Simulation summary

We ran PBEsol on the (001)-oriented silicon surface with 1 N and 3 O as extra atoms (structure no. 004560) and found that its net change in energy since the start is 0.57 eV. When SiO2: α-quartz with 1 B, 2 O and 1 H added, structure 09a684 is calculated with PBEsol, the net change in energy since the start is -13.10 eV. When HfO2: monoclinic HfO2 with 1 N and 1 H added, structure 5d5b3f is calculated with PBEsol, the net change in energy since the start is -0.29 eV.